{"formula": "transition state in the aqueous cleavage of the Hf-N bond of Hf(NH2)3-NHHf(NH2)3 (a cluster model of a nitrogen-rich nitride of Hf) by OH⁻", "case": "3 further explicit waters, etchant at 1 mol/L, hydrolysis; at this point: Hf-N breaks", "xc": "B3LYP-D4/C-PCM", "imaginary frequency magnitude [cm⁻¹]": 47}
{"formula": "transition structure for gas-phase silyl-group transfer between SiF₄ and SiH₂Cl₂ to form SiHCl₂SiF₃ and HF", "case": "singlet pathway", "xc": "ωB97X-D3(BJ)", "imaginary frequency magnitude [cm⁻¹]": 1127, "Si–H bond length (additional bond between the reactants) [angstrom]": 1.75, "Mayer bond order (MBO) of the additional Si–H bond linking the reactants": 0.22, "sum of Hirshfeld charges on the atoms of the first reactant [e]": -0.15}
{"formula": "transition state of the gas-phase protolysis Mo(CH2CHCH2)Cp(CO)2 + (CH3)2NNH2 → Mo(CH3N(CH3)NH)Cp(CO)2 + CH3CHCH2", "case": "singlet pathway", "xc": "ωB97X-D3(BJ)", "imaginary frequency magnitude [cm⁻¹]": 1298, "sum of Hirshfeld charges on the atoms of the first reactant [e]": 0.02}